| crystal | symmetry | system | theory | remark | m_e* [m0] |
|---|---|---|---|---|---|
| Cd4STe3 | Pmm2, No. 25 | - | PBEsol+D3 | - | 0.06 |
| Sn2PbGeSi4O16 | Cm, No. 8 | - | rSCAN | - | 0.35 |
| strontium hydride chloride | P4/nmm, No. 129 | - | PBE | - | 0.58 |
| BiSbI6 | R3 | - | PBEsol+D3 | - | 0.47 |
| double perovskite Ba2LiReO6 | Fm-3m | - | PBEsol | - | 0.95 |
| 2H-MoTe2 | P63/mmc | sheet, 2 layers | PBEsol | - | 0.54 |
| Si3GeC2O2S2 | P1, No. 1 | - | LAK | doubtful | 0.55 |
| AlGaN2 | R-3m | - | PBE | doubtful | 0.32 |
| Li2PdH4 | I4/mmm, No. 139 | - | PBEsol | - | 0.34 |
| HfSSe | P2/m, No. 10 | - | optB88-vdW | - | 0.43 |
| Sn2GeSeTe2 | P3m1, No. 156 | - | GLLB-SC | - | 0.31 |
| Sn2GeSe6 | P-31m, No. 162 | freestanding sheet, 2-layer | PBE | - | 0.29 |
| H4MnO2BrCl | Cm, No. 8 | - | optB86b-vdW | not the ground state; doubtful | 2.23 |
| GaIn2P2As | Cm, No. 8 | - | PBEsol | - | 0.04 |
| Li6AsPO8 | Pm | - | r²SCAN | - | 0.71 |
| monoclinic indium monoselenide | C2/m, No. 12 | freestanding sheet, 2-layer | LDA | - | 0.31 |